Simulation summary

compound	space group	case	theory	remark	result
Cd2STe	Pmc21	(010) surface, 7.5 Å film	DFT (PBEsol)	-	surface energy per unit area 0.3 J/m^2
GaAl2PSb2(100)	Imm2	thickness t = 10.5 Å	DFT-LDA	-	E_vac − E_CBM 4.5 eV
SrCaPt	F-43m	neutral Ca_Sr defect, 48-atom simulation cell, with respect to the elemental phases	r²SCAN+rVV10	-	formation energy -0.2 eV
NbTi5C6	P2/m	O_C defect (site 2 of 4), 1 of 24 replaced	r2SCAN meta-GGA	-	electronic density of states near the Fermi level (within about 0.4 eV) 0.224 states/eV per atom
AlBiSe	P21/m	free-standing 2D crystal, layer count 1	optB88-vdW	-	VBM depth below vacuum 4.5 eV
Pd7In	Fm-3m	Pb_In defect, 1 of 4 replaced	DFT-LDA	-	substitutional energy 0.7 eV
SrCu2B2O6	I4/mcm	Ba_Sr defect, 1 of 4 replaced	HSE06 hybrid DFT	not the ground state	calculated largest spacing between adjacent energy levels near the Fermi level 3.339 eV; calculated HOMO-LUMO energy gap ΔEHL 3.339 eV; total spin magnetic moment of the cell 8 μB; largest atomic spin magnetic moment 0.733 μB
LaIrAl	P-62m	-	rSCAN	-	electronic density of states near the Fermi level (within about 0.4 eV) 0.664 states/eV per atom
MgHgSe2	Pna21	Ga_Mg defect, 1 of 8 replaced	HSE06 hybrid DFT	-	calculated largest spacing between adjacent energy levels near the Fermi level 1.449 eV; calculated HOMO-LUMO energy gap ΔEHL 0.000 eV
AgGeTaO5	C2/c	-	r2SCAN meta-GGA	-	lattice parameter a 6.902 Å; lattice constant b 9.018 Å; cell parameter along the c axis 7.465 Å
Fr2TaOCl5(100)	I4mm	thickness t = 7.1 Å	HISS	-	VBM depth below vacuum 8.2 eV
SrCaNiZn	R3m	neutral V_Zn defect, 28-atom simulation cell, with respect to the elemental phases	SevenNet-l3i5 (machine-learned potential)	-	formation energy 1.0 eV
B4P2AsSb	R3m	-	HISS	-	electron effective mass 0.30 m0
Ba3Pd2Ge4(110)	C2/m	thickness t = 4.0 Å	HSE06 hybrid DFT	-	E_vac − E_CBM 2.4 eV
SrIn2I4	C2/m	-	DFT (PBEsol)	-	ΔEf -1.1 eV per atom
La5Ga2	C2/c	(001) surface, 13.0 Å film	DFT (PBEsol)	-	mean nearest-neighbour (NN) spacing 3.084 Å; film thickness t from the outermost nuclear positions 11.61 Å; minimum interatomic distance 2.905 Å
TaWN	P3m1	-	r2SCAN meta-GGA	-	electronic density of states near the Fermi level (within about 0.2 eV) 0.580 states/eV per atom; average electron speed at the Fermi level 6.288 10⁵ m/s
CdHg2STe2(100)	Imm2	thickness t = 6.7 Å	r2SCAN meta-GGA	-	surface energy per unit area 0.2 J/m^2
In3AlAs2Sb2	R3m	Sn_In defect (next to 1 As and 3 Sb), 1 of 12 replaced	HSE06 hybrid DFT	-	calculated HOMO-LUMO energy gap ΔEHL 0.000 eV
AgCuIn4	Fmmm	neutral V_In defect (site 2 of 2), 24-atom simulation cell, with respect to the elemental phases	DFT (PBEsol)	-	formation energy 0.9 eV
ZnBr2	I-42d	(110) surface, 8.2 Å film	r2SCAN meta-GGA	-	calculated direct gap Eg,dir 3.778 eV
Al6NP4As	Pm	neutral V_Al defect (site 4 of 6), 48-site supercell	PBEsol+D3(BJ)	doubtful: the moment doesn't fit the electron count, so bands are partly filled on this k-mesh	calculated HOMO-LUMO energy gap ΔEHL 0.000 eV
YbAu3	Pmmn	(001) surface, 10.4 Å film	HSE06 hybrid DFT	-	calculated band gap 0.0 eV
Cu2ZnSiSSe3	Cm	Al substituting for Zn, 1 in 4	DFT (PBEsol)	doubtful	substitutional energy 0.7 eV